Simulation summary

formula, symmetry, theory, remark, highest zone-center phonon frequency [cm-1]
MnFe3, P63/mmc, DFT-PBEsol, doubtful; without LO-TO splitting, 316
SrCuNiP2, No. 119, DFT-PBEsol, without LO-TO splitting, 315
K2TiF5, No. 71, SevenNet-0 (machine-learned potential), without LO-TO splitting, 448
BaFeO6I, No. 149, PET-OMat-S+D3(BJ) (machine-learned potential), not the ground state; without LO-TO splitting, 663